Calculated properties

Within DFT (r2SCAN), NbY3O7 (#65) (pressure: 5 GPa) is found to have a hole mass (harmonic mean over directions) of 1.514 m_e. Within PBEsol+D3, Al4Se3S (#156) is found to have a hole mass (harmonic mean over directions) of 0.411 m_e. Within mBJ, LiInH2F2 (#160) is found to have a hole mass (harmonic mean over directions) of 1.299 m_e. Ge3Hf3N8 (P-6) was studied in DFT (LDA), where its hole mass (harmonic mean over directions) equals 1.277 m_e. Within GLLB-SC, silica (SiO2) (#180) ((10-10)-plane biaxial strain: +2.4%) (remark: doubtful: the differences between the cells may be largely numerical noise or rounding) is found to have a hole mass (harmonic mean over directions) of 2.775 m_e. NbTaSc2O8 (#3) (uniaxial strain ε = +1.2% along [100]) was studied in DFT (LDA) (remark: doubtful), where its hole mass (harmonic mean over directions) equals 2.333 m_e. Within GLLB-SC, scandium niobate (ScNbO4) (#115) is found to have a hole mass (harmonic mean over directions) of 1.353 m_e. Within DFT-PBEsol, TaBiSr2O6 (#25) (pressure: 6 GPa) (remark: doubtful) is found to have a hole mass (harmonic mean over directions) of 1.171 m_e. AlScGa2O6 (#1) ((100)-plane biaxial strain: +1%) was studied in DFT (r2SCAN), where its hole mass (harmonic mean over directions) equals 3.832 m_e, its energy relative to the unstrained cell equals 1.489 meV/atom and its mean in-plane stress, positive in tension equals 2.189 GPa. Within DFT-PBE, TaBiCa2O6 (#87) is found to have a hole mass (harmonic mean over directions) of 0.466 m_e. ZnCdSe2 (#115) was studied in PBE+D4+SOC, where its hole mass (harmonic mean over directions) equals 0.163 m_e. Within DFT (LDA), cubic barium zirconate (uniaxial strain ε = +1.2% along [111]) (remark: doubtful) is found to have a hole mass (harmonic mean over directions) of 1.188 m_e. Hf2GeSiO8 (#35) was studied in DFT-PBE, where its hole mass (harmonic mean over directions) equals 2.092 m_e. Within MS2, W2Se3Te (P3m1) is found to have a hole mass (harmonic mean over directions) of 0.922 m_e. Within DFT-PBE, sodium germanate (Na2GeO3) (#36) ((001) in-plane biaxial strain of +2.25%, no out-of-plane cell relaxation) is found to have a hole mass (harmonic mean over directions) of 3.468 m_e, an energy relative to the unstrained cell of 5.374 meV/atom and a mean in-plane stress, positive in tension of 2.712 GPa. Ga4In4SSe7 (#6) (uniaxial strain ε = -2.4% along [010]) was studied in r2SCAN+D3(BJ), where its hole mass (harmonic mean over directions) equals 0.297 m_e, its energy relative to the unstrained cell equals 3.825 meV/atom and its uniaxial stress, positive in tension equals -1.915 GPa. dicesium trisulfide (Cs2S3) (#36) (in the unit cell of Cs2Se3) was studied in DFT-PBE (remark: doubtful), where its hole mass (harmonic mean over directions) equals 6.707 m_e. Sr2HfSnO6 (P4/mmm) (at 4 GPa) was studied in DFT-PBEsol (remark: doubtful), where its hole mass (harmonic mean over directions) equals 1.289 m_e. Within DFT-PBEsol, a 2D sheet of molybdenum diselenide (MoSe2) (εyy = +2.4%, other strain components zero, y in-plane and ⊥ shortest lattice vector) is found to have a hole mass (harmonic mean over directions) of 0.617 m_e, an energy relative to the unstrained cell of 6.153 meV/atom and a uniaxial stress, positive in tension of 2.637 N/m. Within DFT-PBEsol, SnSiO4 (#4) is found to have a hole mass (harmonic mean over directions) of 4.577 m_e. Within DFT-PBEsol, InScN2 (#166) is found to have a hole mass (harmonic mean over directions) of 0.398 m_e. Within PBE+D3(BJ), Ga2In6Se5S3 (#156) (under uniaxial strain of +3% in the [1-100] direction, other dimensions fixed) (remark: doubtful: the gap is so narrow that the bands may be inverted) is found to have a hole mass (harmonic mean over directions) of 0.118 m_e. GaScYN3 (#156) ((0001)-plane biaxial strain: +1.5%) was studied in WC, where its hole mass (harmonic mean over directions) equals 0.596 m_e, its energy relative to the unstrained cell equals 6.596 meV/atom and its mean in-plane stress, positive in tension equals 6.300 GPa. Within DFT-PBE, Zn4S3Se (Pm) is found to have a hole mass (harmonic mean over directions) of 0.386 m_e.